Ir(CO)₃(ads) → Ir(CO)₂(ads) + CO(ads) on IrSi(011) with Si termination, axes b < a < c by optB88-vdW//rev-vdW-DF2 (remark: this method puts whole depositions too far uphill) => ΔE_rxn (species adsorbed separately) -0.51 eV
InGaZnO₄ in a low-density amorphous state at 5.24 g/cm³, Ga atom (bonded to 4 O; 3.88 Å from the defect) at interstitial H (charge +1; as a hydroxyl; nearest metals Ga at 2.3 Å, Zn at 2.6 Å, In at 2.6 Å, Zn at 3.1 Å and Zn at 3.4 Å) by LAK on r²SCAN geometries (remark: such values missed their lab check; a learned potential made the glass) => ⁷¹Ga quadrupole coupling C_Q (eQV_zz/h) -12.3 MHz
amorphous HfO2 on amorphous InGaZn4O7, O atom (bonded to 4 Hf at 2.01 to 2.80 Å; 2.6 Å into the amorphous HfO2 from the interface) in a stack by HSE06 hybrid DFT (remark: one small model of the interface) => q_IAO(O) in the ground state -0.80 e
non-crystalline HfO₂ with 6.7 surface OH groups per square nanometer, reaction Hf(NEtMe)4 → HfC12H32N4(H)* (in which the surface's O-H bond parts, with what it took from the surface in brackets; Hf(NEtMe)4 = tetrakis(ethylmethylamido)hafnium) at a full inhibitor layer of trimethoxy(propyl)silane (bound by Si(nPr)(OMe)3 + H* → SiC5H13O2* + CH4O; 2.5 per nm²), less one molecule per cell,, A = 1.19 nm², P = 10 Pa by transition-state theory on ωB97M-V//r²SCAN+rVV10 (remark: not checked against measurements; crowded by its periodic images; one patch of a glass that a learned potential made; with estimated vibrations) => log10 k_fwd (k_fwd in s⁻¹, adsorbed reactant) at 250 °C 8.4
amorphous phase of In-Ga-Zn-O with 5:1:3 cation stoichiometry, In atom (bonded to 5 O at 2.10 to 2.21 Å), pristine, quenched model 2 by r2SCAN meta-GGA (remark: such values missed their lab check, which had only other elements; a learned potential made the glass) => ¹¹⁵In C_Q -177 MHz, asymmetry parameter η of the electric field gradient tensor 0.65
2H-WS₂, Si_W defect by HSE06 hybrid DFT => zero-phonon line for hole capture in charge state -2 0.85 eV, relaxation energy for hole capture in charge state -2 0.05 eV, luminescence peak if a centre of charge -2 captures a hole radiatively 0.80 eV, emission FWHM at room temperature for hole capture in charge state -2 0.12 eV
BaSnO₃ perovskite, (001) film at +3% biaxial strain, space group Fmmm by r²SCAN+rVV10 (remark: not checked against measurements; its symmetry isn't settled) => computed band gap 1.11 eV
Ti(NH₂)Cl₂(ads) → Ti(NH₂)Cl(ads) + Cl(ads) on TiN(100) with mixed N/Ti termination by RPBE//rev-vdW-DF2 => barrier height from the adsorbed reactant to the transition state 0.86 eV
oxygen vacancy in amorphous In–Ga–Zn–O (In:Ga:Zn = 2:3:1), S4 (174-atom structural model) by DD-PBE0 + transition-state theory with r²SCAN prefactors (remark: a learned potential made the glass; not checked against measurements; corrected for the glass's own relaxation) => log10 of the defect diffusivity in cm²/s, charge +2, 100 °C -17.1, log10 of the defect diffusivity in cm²/s, charge +2, 200 °C -13.6, log10 of the defect diffusivity in cm²/s, charge +2, 300 °C -11.3, log10 of the defect diffusivity in cm²/s, charge +2, 400 °C -9.7
H-covered AlN(0001̄) surface, reaction Mg(C5H5)2(g) + H* → MgC5H5* + C5H6(g) (exchange with a surface group; the molecule's C atom bonds to the surface group's H atom, and the rest of the molecule stays on the surface) at a surface N atom, H adatoms at 0.75 per surface atom, 1.00 nm² cell by HSE06-D3(BJ)//r²SCAN+rVV10 (remark: not checked against measurements; includes a rearrangement after desorption) => energy of desorption of the gaseous product -0.37 eV
diffusion of the Si self-interstitial along the coincidence interface of C54 TiSi2(001) with Si-terminated 3C-SiC(111), lattice-matched with 3:7 surface cells at a relative rotation of 10.7°, SiC lattice strained 1.6% and 1%, lattice parameters ordered a < b < c by GGA-PBEsol (remark: the same calculation in r2SCAN missed its lab check; an idealized interface; may depend on the cell's width) => energy of the defect at the boundary minus that of the same defect in bulk TiSi₂ -0.51 eV
Dy₂O₃ (space group Ia3̄, cubic), Nᵢ defect, chemical potentials referenced to the elemental phases by HSE06 hybrid DFT (remark: a lower state may be missing; the guest may have taken a host atom's site; the guest's 4f shell is frozen; not checked against measurements) => formation energy at the VBM for charge state -3 14.11 eV
(101) face of alpha-cristobalite SiO₂ carrying 4.9 hydroxyls per square nanometre as single silanols, surface O atom (bonded to Si, and to Hf of the adsorbate; 0.3 Å below the adsorbate-free surface's top heavy atom) beside the adsorbed product of the step O-Hf(NEtMe)3* + iPrOH → O-Hf(NEtMe)2(OiPr)* + HNEtMe (earlier: Hf(NEtMe)4 binds at O-H and loses NEtMe as HNEtMe), adsorbate coverage of 0.61 per nm² by r²SCAN on r²SCAN+rVV10 geometries (remark: the product may have lower forms) => ground-state q_Bader(O) -1.49 e, q_Bader(O) with the core hole (hole charge included) -0.84 e
adsorbate layer of NH₂ on Si-terminated RhSi(011) with the MnP structure (axes c > a > b), 1.58 nm² of surface per periodic cell by optB88-vdW//rev-vdW-DF2 (remark: not checked against measurements; the surface itself rearranges) => E_f per adsorbate at 7.6 nm⁻² (average, referenced to NH₃(g) and H₂(g)) -0.63 eV, E_f per adsorbate at 10.1 nm⁻² (average, referenced to NH₃(g) and H₂(g)) -0.43 eV, E_f per adsorbate at 12.6 nm⁻² (average, referenced to NH₃(g) and H₂(g)) -0.28 eV, E_f per adsorbate at 13.3 nm⁻² (average, referenced to NH₃(g) and H₂(g)) -0.24 eV
self-trapped holes (a peroxide at charge +2) in amorphous In-Ga oxide (In:Ga = 1:5), on atoms within a few Å of an O site at the top of the valence band, originally bonded to Ga at 1.86 Å, In at 2.03 Å, In at 2.13 Å by HISS (remark: a learned potential made the glass; not checked against measurements, and a related check on crystals missed; one site in one model) => (2+/0) level's depth below the conduction band minimum 2.44 eV, (2+/0) level relative to the valence band maximum 1.60 eV
non-crystalline In-Ga oxide of metal composition In:Ga = 3:1, In atom (bonded to 5 O; to 6 O without the defect; 2.62 Å from the defect) at an O vacancy (charge 0; the missing O was bonded to 2 In and 1 Ga; nearest metals Ga at 1.6 Å, In at 2.0 Å, In at 2.6 Å, In at 2.9 Å and In at 3.7 Å) by r2SCAN meta-GGA (remark: such values missed their lab check, which had only other elements; a learned potential made the glass) => ¹¹⁵In C_Q 231 MHz, asymmetry parameter η of the electric field gradient tensor 0.41
reaction AlH(Me-amd)* → Al(Me-amd)* + H* on Ru(0001), Me-amd: N,N'-dimethylacetamidinate by harmonic transition-state theory on rev-vdW-DF2 (remark: this method missed its lab check on barriers) => base-10 logarithm of the forward reaction rate constant in s⁻¹ at 200 °C 11.6, base-10 logarithm of the forward reaction rate constant in s⁻¹ at 300 °C 11.2, base-10 logarithm of the forward reaction rate constant in s⁻¹ at 400 °C 11.0
gaseous Sn(O)Me2⁺, doublet, cation of: dimethyloxotin by ωB97X-D3(BJ) (remark: the ion is at best metastable) => zero-point vibrational energy 2.032 eV
layered hexagonal (held flat) AlN with Y on 16.7% of the cation sites, clamped to the wurtzite phase's (0001) plane at 0% biaxial strain, one quasi-random Al40Y8N48 cell by r2SCAN meta-GGA (remark: not checked against measurements) => film energy relative to the wurtzite-type film 402.1 meV per formula unit
Mo_3/TaC(100) (clean surface), lowest-energy flat-lying configuration by r²SCAN+rVV10 => minimum Mo-Mo interatomic distance in the cluster 2.37 angstrom, shortest interatomic distance to C in the surface 1.98 angstrom, cluster net charge from Bader analysis 0.40 e, sum of the Hirshfeld spin moments of the cluster atoms 0.0 μB, E_adh, frozen free-cluster reference (positive = bound) 8.51 eV
C (space group Fd-3m), vacancy of C, net spin 0 μB at charge +2 and 1 μB at charge +1 by HSE06 + one-dimensional multiphonon theory (remark: such values missed their lab check badly, and real capture can be far faster) => σp(T = 300 K) for direct multiphonon capture of a hole at a defect of charge +1 3.1e-19 cm², σp(T = 150 K) for direct multiphonon capture of a hole at a defect of charge +1 3.7e-20 cm², σp(T = 450 K) for direct multiphonon capture of a hole at a defect of charge +1 8.1e-19 cm², Cp (300 K, direct multiphonon capture, defect charge q = +1 before capture) 4.6e-12 cm³/s, apparent activation energy Eσ for hole capture at charge +1, from the cross-section near 300 K 0.07 eV
beta-Si₃N₄, Oᵢ defect, defects of charge -2, no scattering by free electrons or holes, mean over crystal directions by r²SCAN + T-matrix and Boltzmann transport (remark: this method missed its lab check on dopants that give free carriers; the defect's scattering is probably a little low; this method makes the pure crystal's conductivity far too high) => κph (T = 300 K, n_def = 1 × 10¹⁷ cm⁻³) 205 W/mK, lattice thermal conductivity at room temperature for a defect concentration of 1 × 10¹⁸ cm⁻³ 202 W/mK, κph (T = 300 K, n_def = 1 × 10¹⁹ cm⁻³) 181 W/mK, lattice contribution to the thermal conductivity at room temperature with 1 × 10²⁰ defects per cm³ 113 W/mK, lattice part of the thermal conductivity at room temperature with 1 × 10²¹ defects per cm³ 49.9 W/mK
an isolated pair of neutral K and Sn atoms, lowest electronic state found, head-on collision, by centre-of-mass energy by scalar-relativistic ωB97M-V (remark: not checked against measurements) => closest-approach distance at 1000 eV 0.599 angstrom, closest-approach distance at 3000 eV 0.4051 angstrom
H₂O on fluorinated r-GeO₂(110) with terminal and bridging F densities of 5.6 and 5.6 nm⁻², not dissociated, surface concentration 0.93E14 cm-2 by ωB97M-V//r²SCAN+rVV10 (remark: not checked against measurements; depends on the slab's thickness) => E_ads (negative for stable adsorption) -0.32 eV
gas-phase reaction MnCp(CO)2(OH2) → MnCp(CO)2 + H2O by ωB97M(2)//PBE0-D3(BJ) (remark: this method missed its lab check; far from the other functionals; a ground state's spin is unsure) => bond-breaking enthalpy at 298 K 134.8 kJ mol⁻¹
monoclinic (P21/c) ZrO2 with N on 3.12% of the anion sites and compensating vacancies on 1.56% of the O sites, clamped to the polar phase's (111) plane at +2% biaxial strain, in its own lowest orientation, Zr32O61N2 cell by r²SCAN+rVV10 (remark: not checked against measurements) => εr^S (static, mean) 21.2, out-of-plane static permittivity at fixed strain, long axis about 55° and twofold axis about 55° from the film normal, with the normal inside the obtuse monoclinic angle 21.6, mean electronic dielectric constant 5.11, lowest principal low-frequency permittivity at constant strain, electronic plus ionic 18.4, intermediate principal clamped static permittivity ε^S 22.1, largest principal low-frequency dielectric constant, clamped (fixed strain) 23.0
4H-SiC, P_Si-F_C complex, 4H polytype, charge 0, C1 symmetry, local vibrational mode: the only one, mostly of atoms other than the defect's F and P, in a phonon gap by r2SCAN meta-GGA (remark: its lab check passed, but had no case like this) => ¹²C→¹³C isotope shift of the harmonic frequency for one C atom 1.89 Å from the defect's P -19.1 cm⁻¹
a-In₂O₃, In atom (bonded to 5 O; 3.80 Å from the defect) at interstitial H (charge +1; as a hydroxyl; nearest metals In at 2.7 Å, In at 2.7 Å, In at 2.8 Å, In at 3.1 Å and In at 3.3 Å) by r2SCAN meta-GGA (remark: such values missed their lab check, which had only other elements; a learned potential made the glass; includes a lasting rearrangement of the glass) => ¹¹⁵In C_Q -115 MHz, asymmetry parameter η of the electric field gradient tensor 0.82
LaLuO₃ perovskite, P21/m phase, (001) film, biaxial strain of -3% by GGA-PBEsol (remark: not checked against measurements) => minimum Γ-point optical phonon wavenumber (20-atom cell, without LO/TO splitting) 64 cm⁻¹, highest long-wavelength optical phonon frequency (20-atom cell, no longitudinal-transverse splitting) 678 cm⁻¹
gas-phase dissociative ionization e⁻ + ZrCl3(OSiMe3) → ZrCl2(OSiMe3) + Cl⁺ + 2 e⁻ by B2GP-PLYP-D3(BJ)//ωB97X-D3(BJ) (remark: not checked against measurements) => 0 K thermochemical limit for the reaction 17.96 eV
SnF4(001), reaction Sn(acac)* + 3 F* → Sn vacancy + SnF3(acac)(g) at a top Sn atom (originally bonded to 6 F), 1.65 nm² cell by ωB97M-V//r²SCAN+rVV10 (remark: not checked against measurements) => etch product desorption energy 4.46 eV
4H-SiC (P63mc) with In on 6.25% of the C sites (3.0×10²¹ cm⁻³), periodic array of neutral dopants, site beside 4 Si (hexagonal), at the undoped r2SCAN lattice, site symmetry 3m, no spin-orbit coupling by TASK on r²SCAN geometries (remark: not checked against measurements; another form is close in energy, and other methods may prefer it) => band velocity relative to the undoped band's (corrected for the array's band folding, valence band, at the level that one hole per dopant would reach) 0.74, surviving spectral weight of the unfolded band (VB, at the energy for 1 hole/dopant) 64 %, share of the band on In (valence band, at the level that one hole per dopant would reach) 0.3 %, share of the band on the replaced atom before doping (valence band, at the level that one hole per dopant would reach) 4.6 %